substrate-free ZrO₂ film 6 cation layers thick, cut parallel to the (110) plane of the tetragonal P42/nmc crystal, 1 adsorbed HF per face per 26 Å² surface unit cell, indices based on a 3.6 × 3.6 × 5.2 Å unit cell
functional: r2SCAN+rVV10
remark: not checked against measurements; it may have no barrier to the lower form; only metastable
longitudinal surface stress along the 5.08 Å edge of the surface cell (negative if compressive): 1.43 N/m
surface stress f⊥ (perpendicular to the 5.08 Å cell edge, positive for tension): 3.48 N/m
magnitude of the surface shear stress along the 5.08 Å cell edge: 0.02 N/m